Calculations on neutral C_i in Sc2Hf2N3 in P-1, no. 2 (28-atom supercell, referenced to the pure elements) with BLYP (remark: doubtful: it includes the strain energy of another functional's geometry) yield a formation enthalpy of -2.21 eV.
With GGA-PBEsol, we obtain for neutral Se_S (site 1 of 5) in CdZn5S5Se in Cm, no. 8 (36-atom supercell, referenced to the pure elements) a formation enthalpy of 0.37 eV.
Calculations on a neutral Ti-on-W antisite in K2TiWN4 in I-4 (40-atom cell, from the pure elements) with HSE06 (remark: doubtful: it includes the strain energy of another functional's geometry) yield a formation enthalpy of 2.31 eV.
Calculations on neutral V_Cd (site 1 of 2) in Cd2SnGeAs4 in I-4, no. 82 (32-atom supercell, referenced to the pure elements) with HSE06 (remark: doubtful: it includes the strain energy of another functional's geometry) yield a formation enthalpy of 2.88 eV.
With HSE06, we obtain for neutral V_Ba (13-fold site) in Ba4Ni in Fdd2, no. 43 (Ni-rich limit, 30-atom supercell) (remark: doubtful: it includes the strain energy of another functional's geometry) a formation enthalpy of 1.25 eV.
Calculations on a neutral Ir-on-Ta antisite in ZrTa2Ir9 in P4/mmm (24-atom cell, from the pure elements) with MACE-MPA-0 (machine-learned potential) yield a formation enthalpy of 3.33 eV.
With MACE-MPA-0 (machine-learned potential), we obtain for a neutral Bi vacancy in Bi2Pd in Pa-3 (24-atom cell, Bi-rich) a formation enthalpy of 1.48 eV.
With r²SCAN, we obtain for neutral V_Al (site 2 of 6) in Al3PAsSb in P1, no. 1 (48-atom supercell, referenced to the pure elements) (remark: doubtful) a formation enthalpy of 3.46 eV.
With PET-OMat-S+D3(BJ) (machine-learned potential), we obtain for neutral V_Y in Na2YScSe4 in P2/m, no. 10 (32-atom supercell, referenced to the pure elements) a formation enthalpy of 8.08 eV.
Calculations on neutral Rh_Zr in Zr2TiRh3 in Immm, no. 71 (36-atom supercell, referenced to the pure elements) with SevenNet-l3i5 (machine-learned potential) yield a formation enthalpy of 0.82 eV.
Calculations on a neutral P-on-Sb antisite in Al6P2As3Sb in P3m1 (48-atom cell, from the pure elements) with HSE06 (remark: doubtful: it includes the strain energy of another functional's geometry) yield a formation enthalpy of -1.20 eV.
Calculations on neutral V_Te in Ti3Te in Pm-3n, no. 223 (Ti-rich limit, 32-atom supercell) with r²SCAN yield a formation enthalpy of 3.13 eV.
Calculations on neutral Ba_Al (5-fold site) in BaAuAl6 in P4/mmm, no. 123 (32-atom supercell, referenced to the pure elements) with WC (remark: doubtful: it includes the strain energy of another functional's geometry) yield a formation enthalpy of 1.36 eV.
With r²SCAN, we obtain for neutral V_N (site 2 of 2) in Zr4AuN3 in P63/mmc, no. 194 (48-atom supercell, referenced to the pure elements) a formation enthalpy of 3.98 eV.
With r2SCAN+rVV10, we obtain for neutral Ca_La in CaLaCo4 in F-43m, no. 216 (24-atom supercell, referenced to the pure elements) a formation enthalpy of 0.11 eV.
Calculations on neutral Al_Mg (site 2 of 2) in Mg3Pd12Al in P4/mmm, no. 123 (32-atom supercell, referenced to the pure elements) with r²SCAN yield a formation enthalpy of -0.60 eV.
Calculations on a neutral Sc-on-La antisite in LaSc2O4 in Fd-3m (56-atom cell, from the pure elements) with HSE06 (remark: doubtful: it includes the strain energy of another functional's geometry) yield a formation enthalpy of -0.06 eV.
Calculations on a neutral Mg-on-Zn antisite (15-fold site) in MgCu6Zn6 in P6/mmm (39-atom cell, from the pure elements) with vdW-DF3-opt1 (remark: doubtful: it includes the strain energy of another functional's geometry) yield a formation enthalpy of -0.27 eV.
With LAK, we obtain for neutral V_Ge (next to 2 Si and 2 Sn) in SnSiGe2 in Pm, no. 6 (32-atom supercell, referenced to the pure elements) (remark: doubtful: it includes the strain energy of another functional's geometry) a formation enthalpy of 2.00 eV.
Calculations on neutral V_K (site 2 of 2) in ferroelectric α-dipotassium tetrabromozincate in P21, no. 4 (28-atom supercell, referenced to the pure elements) with GGA-PBEsol yield a formation enthalpy of 4.60 eV.
Calculations on a neutral N vacancy (2-fold site) in In4Al2N3P3 in Cm (36-atom cell, from the pure elements) with PET-OMat-S (machine-learned potential) yield a formation enthalpy of 1.97 eV.
Calculations on neutral Ru_Ta in TaRu5 in C2/c, no. 15 (Ru-rich limit, 36-atom supercell) with r2SCAN+SOC (remark: doubtful: it includes the strain energy of another functional's geometry) yield a formation enthalpy of 0.38 eV.
With r²SCAN, we obtain for neutral V_Sr (14-fold site) in Ba2Sr3In5Sn in P-6m2, no. 187 (33-atom supercell, referenced to the pure elements) a formation enthalpy of 1.20 eV.
With PET-OMat-S (machine-learned potential), we obtain for neutral Cu_Mg in MgPtCu4 in F-43m, no. 216 (24-atom supercell, referenced to the pure elements) a formation enthalpy of 1.40 eV.